Within DFT (r2SCAN), Pd14SbAs (space group Amm2) is found to have a nearest-neighbour Pd–As distance of 2.60 Å, a nearest-neighbour Pd–Sb distance of 2.69 Å and a NN Pd–Pd separation of 2.70 Å. GaCuIBr3 (space group P1) was studied in r2SCAN+rVV10, where its nearest-neighbour Ga–Br distance equals 2.36 Å, its nearest-neighbour Cu–Br distance equals 2.45 Å and its nearest-neighbour Ga–I distance equals 2.54 Å. Within DFT (r2SCAN), NpHO (space group R-3m) is found to have a nearest-neighbour Np–O distance of 2.34 Å and a nearest-neighbour Np–H distance of 2.37 Å. Within DFT (r2SCAN), Sn3AgTi5 (space group P63/mcm) is found to have a nearest-neighbour Ti–Ag distance of 2.77 Å, a nearest-neighbour Ti–Sn distance of 2.78 Å and a NN Ti–Ti separation of 2.82 Å. Fe2ZnAsO4 (space group C2/c) was studied in r2SCAN+U, where its nearest-neighbour Zn–O distance equals 1.87 Å, its nearest-neighbour Fe–O distance equals 2.01 Å and its nearest-neighbour As–O distance equals 2.12 Å. Within r2SCAN+U, Bi3WO7 (space group C2) is found to have a nearest-neighbour W–O distance of 1.81 Å and a nearest-neighbour Bi–O distance of 2.18 Å. CuGdRaTe3 (space group Cmcm) was studied in r2SCAN+rVV10, where its nearest-neighbour Cu–Te distance equals 2.65 Å, its nearest-neighbour Gd–Te distance equals 3.03 Å and its nearest-neighbour Ra–Te distance equals 3.54 Å. Within DFT (r2SCAN), PtPd6V2 (space group C2/m) is found to have a NN Pd–Pd separation of 2.65 Å, a nearest-neighbour V–Pd distance of 2.68 Å and a nearest-neighbour V–Pt distance of 2.71 Å. Within DFT (r2SCAN), Rh6MnV (space group P4/mmm) is found to have a NN Rh–Rh separation of 2.64 Å, a nearest-neighbour V–Rh distance of 2.64 Å and a nearest-neighbour Mn–Rh distance of 2.68 Å. Within DFT (r2SCAN), Pd2HfSi2 (space group I4/mmm) is found to have a NN Si–Si separation of 2.26 Å, a nearest-neighbour Pd–Si distance of 2.42 Å and a nearest-neighbour Hf–Si distance of 2.99 Å. Within DFT (r2SCAN), Cs3KRu2O8 (space group P-3m1) is found to have a nearest-neighbour Ru–O distance of 1.75 Å, a nearest-neighbour K–O distance of 2.68 Å and a nearest-neighbour Cs–O distance of 2.91 Å. PtY6P2Se3 (space group C2/m) was studied in DFT (r2SCAN), where its nearest-neighbour Y–P distance equals 2.78 Å, its nearest-neighbour Y–Pt distance equals 2.79 Å and its nearest-neighbour Y–Se distance equals 2.89 Å. Within r2SCAN+U, EuMnC2O6 (space group R-3) is found to have a nearest-neighbour C–O distance of 1.29 Å, a nearest-neighbour Mn–O distance of 2.18 Å and a nearest-neighbour Eu–O distance of 2.54 Å. Within DFT (r2SCAN), AgPd2LiH2 (space group Cmmm) is found to have a nearest-neighbour Pd–H distance of 1.97 Å, a nearest-neighbour Li–H distance of 2.03 Å and a nearest-neighbour Ag–H distance of 2.24 Å. PuCeSr2O6 (space group P21/c) was studied in DFT (r2SCAN), where its nearest-neighbour Pu–O distance equals 2.22 Å, its nearest-neighbour Ce–O distance equals 2.25 Å and its nearest-neighbour Sr–O distance equals 2.52 Å. Within r2SCAN+rVV10, PaBr2Cl (space group Imm2) is found to have a nearest-neighbour Pa–Cl distance of 2.75 Å and a nearest-neighbour Pa–Br distance of 2.92 Å. PdSrTe (space group P63/mmc) was studied in r2SCAN+rVV10, where its nearest-neighbour Pd–Te distance equals 2.67 Å and its nearest-neighbour Sr–Pd distance equals 3.40 Å. Within DFT (r2SCAN), UTl2O4 (space group I4/mmm) is found to have a nearest-neighbour U–O distance of 1.92 Å and a nearest-neighbour Tl–O distance of 2.88 Å. Within DFT (r2SCAN), Rb2BaPu3O12 (space group R-3m) is found to have a nearest-neighbour Pu–O distance of 1.81 Å, a nearest-neighbour Rb–O distance of 2.88 Å and a nearest-neighbour Ba–O distance of 2.91 Å. Within r2SCAN+rVV10, In3Tl2KBr6 (space group C2/m) is found to have a nearest-neighbour In–Br distance of 3.11 Å, a nearest-neighbour K–Br distance of 3.13 Å and a nearest-neighbour Tl–Br distance of 3.28 Å. Ir3NiO6 (space group P2/m) was studied in r2SCAN+U, where its nearest-neighbour Ir–O distance equals 1.86 Å and its nearest-neighbour Ni–O distance equals 2.12 Å. beta-LiAsSe2 was studied in DFT (r2SCAN), where its nearest-neighbour As–Se distance equals 2.33 Å and its nearest-neighbour Li–Se distance equals 2.79 Å. Within r2SCAN+rVV10, Ba6Bi2SbI3 (space group C2/m) is found to have a nearest-neighbour Ba–Sb distance of 3.43 Å, a nearest-neighbour Ba–Bi distance of 3.46 Å and a nearest-neighbour Ba–I distance of 3.71 Å. Within r2SCAN+rVV10, InY2Rb3S6 (space group C2/m) is found to have a nearest-neighbour In–S distance of 2.69 Å, a nearest-neighbour Y–S distance of 2.76 Å and a nearest-neighbour Rb–S distance of 3.27 Å.